A neutral Se vacancy (site 1 of 5) in a sheet of Hf2TaSSe5 (27-atom cell) was studied in HSE (remark: doubtful), where its density of states within about 0.4 eV of the Fermi level equals 0.239 states/eV per atom.
Zr_Pu in plutonium trihydride [P-3m1] (site fraction 1/12) was studied in GGA-PBEsol, where its substitution energy equals -0.4 eV.
Within r2SCAN+SOC, Mo3V4 [R-3m] is found to have a volume of 14 Å³/atom.
Within r2SCAN+SOC, Y2Cu2GeSn [P3m1] (remark: doubtful) is found to have a density of states within about 0.4 eV of the Fermi level of 0.181 states/eV per atom.
Within GGA-PBEsol, GaAuZr6 [Pm-3] is found to have a density of states within about 0.4 eV of the Fermi level of 0.884 states/eV per atom.
Within HSE, strontium polonide [Fm-3m] is found to have a calculated band gap of 2.2 eV.
Within PET-OMat-S (machine-learned potential), In substituting for Mg (2-fold site) in BaMg5Au2 [Immm] (1 in 20) is found to have a substitution energy of -0.1 eV.
Neutral V_Zn (site 3 of 5) in Zn5Cd2BeTe8 [R3m] (48-atom supercell, elemental reference states) was studied in r²SCAN, where its defect formation energy equals 2.5 eV.
A neutral Sc vacancy (site 1 of 4) in Sc8N5 [R-3m] (52-atom cell, Sc-rich) was studied in GGA-PBEsol, where its defect formation energy equals 3.8 eV.
The (11-20) surface of CuO2Br [R-3m] (9.4-Å-thick slab) was studied in GGA-PBEsol, where its net moment equals 0.0 μB/atom.
A neutral Zn vacancy (site 3 of 3) in Mg3CdZn3O7 [Cm] (28-atom cell) was studied in HISS (remark: doubtful), where its calculated widest gap near the Fermi level equals 1.797 eV.
MoWTa2 [F-43m] was studied in MS1, where its density of states within about 0.4 eV of the Fermi level equals 0.696 states/eV per atom.